crystal & method & remark & adatom adsorption energy E$_{ads}$ (gas-phase atom as zero, negative if bound) [eV] \\
\hline
W monomer on Cu(111) with a quarter of the first-layer atoms replaced by Cr & RPBE & the same calculation in r2SCAN+rVV10 missed its lab check on metal adatoms; functionals disagree on its spin; the added element's arrangement is assumed & -4.129 \\
isolated W adatom on H-terminated Si(100)-(2×1) (one H per dimer atom) & rev-vdW-DF2 & the same calculation in r2SCAN+rVV10 missed its lab check on metal adatoms; the adatom is metastable, as it's lower once it enters or rearranges the surface; it lies within the top layers, so is no ordinary adatom; it has partly or wholly broken a bond of the surface & -4.340 \\
Co monomer on Al(111) with a quarter of the first-layer atoms replaced by Zn & GGA-PBEsol & the same calculation in r2SCAN+rVV10 missed its lab check on metal adatoms; a lower site may have been missed; the adatom is metastable, as it's lower once it enters or rearranges the surface; functionals disagree on its spin; the added element's arrangement is assumed & -4.301 \\